First-principles data

## cubic TaFe4Ru (F-43m, cubic)
DFT-r2SCAN results
mean Bader basin volume (Ta): 14.2 Å³
mean Bader basin volume (Fe): 11.6 Å³
mean Bader basin volume (Ru): 17.5 Å³

## monoclinic SnC2O4 (C2/c, monoclinic)
r²SCAN+rVV10 results
mean Bader basin volume (Sn): 23.6 Å³
mean Bader basin volume (C): 4.9 Å³
mean Bader basin volume (O): 15.0 Å³

## half-Heusler MnPdSb
DFT-r2SCAN results
mean Bader basin volume (Mn): 13.6 Å³
mean Bader basin volume (Pd): 20.5 Å³
mean Bader basin volume (Sb): 25.6 Å³

## orthorhombic EuAuAl (Pnma, orthorhombic)
DFT-r2SCAN results
mean Bader basin volume (Eu): 20.1 Å³
mean Bader basin volume (Au): 33.7 Å³
mean Bader basin volume (Al): 13.3 Å³

## tetragonal Sr6Al7O16F (I-42d, tetragonal)
DFT-r2SCAN results
mean Bader basin volume (Sr): 17.8 Å³
mean Bader basin volume (Al): 3.6 Å³
mean Bader basin volume (O): 18.6 Å³
mean Bader basin volume (F): 19.4 Å³

## TaV5W6 (Immm)
DFT-r2SCAN results
mean Bader basin volume (Ta): 14.4 Å³
mean Bader basin volume (V): 10.2 Å³
mean Bader basin volume (W): 18.8 Å³

## Ag6Se2F (C2/m)
DFT-r2SCAN results
mean Bader basin volume (Ag): 17.4 Å³
mean Bader basin volume (Se): 22.2 Å³
mean Bader basin volume (F): 12.0 Å³

## C16H36I8N4O4Pb3 (P-1)
r²SCAN+rVV10 results
mean Bader basin volume (N): 9.8 Å³
mean Bader basin volume (H): 6.4 Å³
mean Bader basin volume (Pb): 27.0 Å³
mean Bader basin volume (C): 8.1 Å³
mean Bader basin volume (O): 15.4 Å³
mean Bader basin volume (I): 52.4 Å³